According to r2SCAN+rVV10, Janus SnSeS has an energy of formation of -0.47 eV per atom.